DFT results

TiVGeSi3 (space group C2) was studied in TPSS, where its DOS within ~0.4 eV of E_F equals 0.361 states/eV per atom.

Within PBEsol, RbLaS2(11-20) surface (space group R-3m) (slab thickness = 8.5 Å) is found to have an electron affinity (EA) of 1.83 eV.

ilmenite-type ZnSnO3(10-11) surface (space group R-3) (slab thickness = 8.9 Å) was studied in PBE+D3(BJ), where its electron affinity (EA) equals 5.58 eV.

AlGa2As2Sb (space group P1) was studied in PBE, where its mass density equals 4.703 g/cm^3, its average nearest-neighbor distance equals 2.520 angstrom, its length of lattice vector a equals 7.231 angstrom, its b equals 7.236 angstrom, its c-axis lattice parameter equals 7.236 angstrom and its mean separation ⟨d⟩ between gallium and its 4 closest neighbors equals 2.562 angstrom.

Pt5Rh3 (space group I4/mmm) was studied in PBEsol, where its Hill shear modulus equals 110.3 GPa, its Young's modulus E in the Hill approximation equals 293.9 GPa, its Γ-point frequency of the computational cell's topmost phonon branch equals 224.9 cm-1, its ν (Hill average) equals 0.332, its longitudinal sound velocity v_l (polycrystalline) equals 4.877 km/s and its shear sound speed (polycrystalline) equals 2.446 km/s.

Sc2InGaO6 (space group R3) was studied in HSE06, where its calculated energy gap equals 4.95 eV.

Within PBEsol, NiCuAl(110) surface (space group I4mm) (slab thickness = 10.3 Å) is found to have an average nearest-neighbor distance of 2.421 angstrom, a film thickness (nucleus to nucleus) of 8.445 angstrom and a smallest interatomic separation of 2.348 angstrom.

Within PET-MAD-S 1.6 (machine-learned potential), a B atom occupying a C lattice site in NbMo2CN2 (space group P3m1) (1-in-4 replacement) is found to have a substitution energy of 0.13 eV.

Within PBE+D3, GaAlNAs(11-20) surface (space group R3m) (slab thickness = 3.6 Å) is found to have a calculated minimum direct energy gap of 2.417 eV.

Neutral Ge on the Ru site (next to 1 Ge, 6 Ru and 6 Si) in Ru4GeSi3 (space group R3) (32-atom host supercell) was studied in r²SCAN, where its calculated E_gap (HOMO-LUMO) equals 0.000 eV.

A sheet of MoPtS3Se (space group Pm) (3 layers) was studied in r²SCAN+rVV10, where its magnetic moment equals 0.00 μB per atom.

Within PBE, ferroelectric orthorhombic HfO2(100) surface (slab thickness = 13.2 Å) is found to have a γ_surf of 1.14 J m⁻².

A neutral Ti-site vacancy (site 1 of 3) in WTi7N8 (space group P-3m1) (32-atom host supercell) was studied in RPBE, where its DOS within ~0.4 eV of E_F equals 0.493 states/eV per atom.

Within PBEsol, an Ir atom occupying a Pd lattice site in Mg2Pd3O8 (space group P63mc) (1-in-6 replacement) is found to have a substitution energy of -0.84 eV.

Within PBE+D3(BJ), monoclinic InSe (space group C2/m) is found to have a volume per atom of 25.7 Å³/atom.

Within PBEsol, Ba3SrBiSb (space group Imm2) is found to have a DOS within ~0.4 eV of E_F of 0.557 states/eV per atom and a ΔH_mix relative to Ba4BiSb (I4mm) and Sr4BiSb (I4mm) of -6.767 meV per atom.

An As atom occupying a S lattice site (site 1 of 4) in HfSnS4 (space group P3m1) (1-in-16 replacement) was studied in LDA (remark: doubtful), where its net magnetic moment of the simulation cell (spin only) equals 0.142 μ_B and its largest on-site spin moment equals 0.019 μ_B.

Within LDA, a two-dimensional structure of O1-NiO2 (space group P-3m1) (thickness 1 layer) is found to have a cleavage energy of 0.31 J m⁻².

Within LDA, Cd4SO3 (space group Pm-3m) (remark: doubtful) is found to have a DOS within ~0.4 eV of E_F of 0.026 states/eV per atom.

Within PET-MAD-S 1.6 (machine-learned potential), Sc3In2AlN6 (space group C2/m) is found to have a Hill shear modulus of 134.9 GPa and a Young's modulus E in the Hill approximation of 330.2 GPa.

Within PBE, WCr2P3(11-20) surface (space group P-6m2) (slab thickness = 4.7 Å) (remark: doubtful: it includes the strain energy of another functional's geometry) is found to have a γ_surf of 2.15 J m⁻².

PtNiGe2(010) surface (space group Pmc21) (slab thickness = 12.1 Å) was studied in PBEsol, where its workfunction equals 4.61 eV.

Within PBEsol, the (010) surface of ZrGeO4 (space group Cmmm) (16.9 Å film) (remark: doubtful: it includes the strain energy of another functional's geometry) is found to have a γ_surf of 1.16 J m⁻².

A two-dimensional structure of BN (space group Fmm2) (thickness 1 layer) was studied in LDA, where its cleavage energy equals 0.31 J m⁻².